First-principles data

[r2SCAN+rVV10] monoclinic Au₂P₃ in C2/m: magnetic moment = 0.00 μB per atom
[vdW-DF-cx] tetragonal BaI₂ (barium iodide) in P4/nmm: ρ = 5.16 g/cm^3, energy relative to competing phases = 62 meV atom⁻¹; vs measured: BaI2 (Pnma): density 5.1 g/cm³ (298 K)
[r2SCAN+D4] CH4SCl4 in P-1: formation enthalpy = -0.36 eV/atom
[r2SCAN+rVV10] tetragonal RbLa₂I₅ in I4/mcm: formation enthalpy = -1.64 eV/atom